Simulation summary

crystal & symmetry & case & method & result \\
\hline
Mo5P6 & P-6m2, No. 187 & - & DFT (r2SCAN) & net magnetic moment μ 0.0 Bohr magnetons per atom \\
V2MoRu & Fm-3m & (221) surface & r2SCAN+rVV10 & γ_surf 3.6 J/m^2 \\
CaIn2Te2Se2 & R-3m, No. 166 & - & HSE06+D3 & theoretical band gap 1.8 eV \\
HfNb4C3NH(010) surface & Cm, No. 8 & - & DFT (r2SCAN) & adsorption energy of the undissociated NH3 molecule with the r²SCAN meta-GGA -0.97 eV \\